We ran r2SCAN on a complex of a C vacancy defect and a vanadium-for-Si substitution in 4H-silicon carbide in P6_3mc, hexagonal (on the hexagonal C and hexagonal Si sites, magnetic moment 0 μB in the -1 charge state and 1 μB in the -2 state, metastable configuration at charge -2) (remark: such values missed their lab check) and found that its emission width at 0 K (hole capture at charge -2) is 0.35 eV.
When a Ga atom (bonded to 5 O; 3.92 Å from the defect) at interstitial H (charge +1; as a hydroxyl; nearest metals Ga at 2.3 Å, Ga at 2.5 Å, Ga at 2.5 Å, Ga at 2.7 Å and Ga at 3.2 Å) in amorphous InGaO_x (In/Ga = 1/5) is calculated with LAK on r2SCAN geometries (remark: such values missed their lab check; a learned potential made the glass; the sign means little, as η is near 1), the quadrupole coupling C_Q of ⁷¹Ga is -7.7 MHz.
When a free-standing 1.13 nm thick (10-11) film of NbSi2 (niobium disilicide) in P6_222, hexagonal (29 atomic planes thick, silicon outermost on each side, initially 0.67 Å from the silicon plane beneath, conduction along [1-210] at 300 K) is calculated with PBEsol + non-self-consistent spin-orbit coupling on rescaled r2SCAN geometries (remark: not checked against measurements; partly reconstructed from the ideal cut), the ballistic conductance per width (Fermi level shifted by -0.2 eV) is 2.32 G₀/nm, the ballistic conductance per width (Fermi level shifted by -0.1 eV) is 2.10 G₀/nm, the ballistic conductance per width (Fermi level shifted by +0.1 eV) is 2.77 G₀/nm and the ballistic conductance per width (Fermi level shifted by +0.2 eV) is 2.78 G₀/nm.
We ran HSE06 on a Sc-for-Ti substitution (ScTi) in macedonite (lead titanate) (remark: this charge state isn't settled) and found that its distance from the Sc atom to its nearest neighbour, O (charge +1) is 2.00 Å, its displacement of the Sc atom from the lattice site (charge +1) is 0.15 Å, its distance from the Sc atom to its nearest neighbour, O (charge -1) is 1.93 Å and its displacement of the Sc atom from the lattice site (charge -1) is 0.06 Å.
We ran r2SCAN+rVV10 with HSE06 band edges on a Ba-for-Ga substitution (BaGa) in GaAlSb2 in P-4m2, tetragonal (ordered compound, μ_i set to the pure elements) (remark: not converged with the cell's size; not checked against measurements) and found that its formation energy with Fermi level in mid gap is 0.64 eV and its most stable charge with Fermi level in mid gap is -1 e.
We ran r2SCAN+rVV10 on the band of the rock of NH2 bonded to Si (3 modes per cell) at the reacting site before the step N-H* + Mo(NtBu)2(NMe2)2 → N-Mo(NtBu)2(NMe2)* + HNMe2 on β-Si3N4(0001) covered with NH2 (6.0 nm⁻²) and NH (6.0 nm⁻²) (1.5 nm² surface cell) (remark: such values missed their lab check in r2SCAN+rVV10) and found that its harmonic wavenumber of the band's lowest mode is 874 cm-1 and its harmonic wavenumber of the band's highest mode is 909 cm-1.
We ran rev-vdW-DF2 on the band of the Mo-O stretch of O bonded to Mo and Si (one mode per cell) at the reacting site after the step MoO2Cl2 → MoO2Cl* + Cl* on bare Si(100), with buckled dimers (p(2×2)) (1.2 nm² cell) (remark: the product may have lower forms) and found that its mean length of the stretching bonds is 1.914 Å.
We ran optB86b-vdW on r2SCAN geometries on vacancy-mediated migration of Os in TaN (tantalum nitride) in P-62m, hexagonal (Ta sublattice, paired with V_Ta, rich limits at the elemental references or the onset of spontaneous vacancy formation, other compounds not considered) (remark: the same calculation in r2SCAN missed its lab check; may not be converged with the cell's size; diffusion in real samples may be far faster) and found that its activation energy of diffusion with equilibrium vacancies (Ta-rich) is 6.19 eV and its activation energy of diffusion with equilibrium vacancies (N-rich) is 3.51 eV.
We ran r2SCAN + Kubo-Greenwood on PBEsol geometries on randomly placed Al vacancies in RuAl (ruthenium aluminide) in Pm-3m, cubic (defect concentration 12% on the Al sublattice, 6.1 per 100 sites overall, FM starting configuration, frozen lattice, orientationally averaged) (remark: this functional tends to overestimate metals' moments; relaxed without spin) and found that its residual resistivity of one spin channel alone (spin parallel to the starting moments) is 82 μΩ cm and its residual resistivity of one spin channel alone (spin antiparallel to the starting moments) is 92 μΩ cm.
When an Al atom (bonded to 4 O at 1.70 to 1.79 Å; bonded to the added O; 2.8 Å into the amorphous Al2O3 from the electrode's outer plane) at interstitial O (1.7 Å into the amorphous Al2O3 from the electrode's outer plane) in a stack of amorphous Al2O3 capacitor with TiN(001) electrodes and 5.2 excess O atoms per nm² is calculated with PBEsol ΔSCF on r2SCAN geometries (remark: atoms' shifts narrowly missed their lab check; one small model of the interface; the stack has a lower, rebuilt form; includes a wider rearrangement of the stack; atoms move off their sites; the shift's zero is unsure by a few tenths of an eV; the frozen core made Al's shifts 12% off in test molecules), the core-level Al 2p binding-energy shift (relative to the mean line 3 to 5.5 Å from the metal in the amorphous Al2O3 without the defect) is -0.99 eV, the initial-state part of the Al 2p shift (relative to the mean line 3 to 5.5 Å from the metal in the amorphous Al2O3 without the defect) is -0.79 eV and the final-state (screening) part of the Al 2p shift (relative to the mean line 3 to 5.5 Å from the metal in the amorphous Al2O3 without the defect) is -0.20 eV.
When a C atom (in C7H9Mn; bonded to 3 H and C) of the adsorbed product of the step O-H* + Mn(EtCp)2 → O-Mn(EtCp)* + EtCpH on α-cristobalite SiO2(101) surface with 4.9 single silanol groups per nm² (areal coverage of 0.61 per square nanometer) is calculated with r2SCAN+rVV10 (remark: the product may have lower forms), the bond length C-H is 1.09 Å, the bond length C-C is 1.53 Å and the height above the adsorbate-free surface's top heavy atom is 1.4 Å.
When V_O near the a-HfO2/1L-MoS2 interface (a-HfO2 side, 3.0 Å from interface 2, site with 4 Hf nearest neighbors) is calculated with HSE06+D3(BJ) (remark: one site in one model; this method missed its lab check), the isotropic Hf-177 hyperfine coupling of the atom with the most spin (charge state +1) is 109.9 MHz.
When the reaction Rh(EtCp)(chd)(g) + 17/2 H2(g) → Rh(s) + C6H6(g) + 7 CH4(g) (chd: 1,3-cyclohexadiene) is calculated with ωB97M(2) with measured sublimation enthalpies (remark: the same calculation in ωB97M-V missed its lab check), the reaction enthalpy at 298 K is -6.43 eV.
We ran HSE06 on diffusion of interstitial Pd in A-lanthanum oxide (path: the lowest for long-range travel within one plane, charge 0) (remark: not checked against measurements) and found that its migration barrier is 0.11 eV.
We ran HSE06 on r2SCAN geometries on an O atom (bonded to 1 In, 1 Ga and 1 Zn at 1.85 to 2.21 Å) in amorphous multicomponent oxide with In, Ga and Zn cations in a mole ratio of 2:1:1 (no defects, quench #8) (remark: such values missed their lab check; a learned potential made the glass) and found that its quadrupole coupling C_Q of ¹⁷O is 2.32 MHz.
When an In atom (neighbours O at 2.11, 2.11, 2.15, 2.21 and 2.55 Å; H at 1.79 Å; nearest metal Ga at 3.10 Å; 1.79 Å from the defect) at interstitial H (charge -1; as H on metal; nearest metals In at 1.8 Å, In at 1.8 Å, Ga at 3.0 Å, Ga at 3.1 Å and In at 3.3 Å) in amorphous InGaO_x (In/Ga = 2/1) is calculated with HSE06 on r2SCAN geometries (remark: such values missed their lab check, which had only other elements; a learned potential made the glass; usually not the lowest form at this charge), the quadrupole coupling C_Q of ¹¹⁵In is 307 MHz and the field-gradient asymmetry η is 0.59.